Computed values

We ran RPBE//r2SCAN+rVV10 on the reaction SiMe2(C2H4CF3)(NMe2) → SiMe2(C2H4CF3)* + NMe2* (SiMe2(C2H4CF3)(NMe2) = (dimethylamino)dimethyl(3,3,3-trifluoropropyl)silane) on clean TiN(100) surface (in-plane cell area 1.16 nm²) (remark: not checked against measurements) and found that its reaction energy (from the separated reactants to the adsorbed products) is 1.95 eV.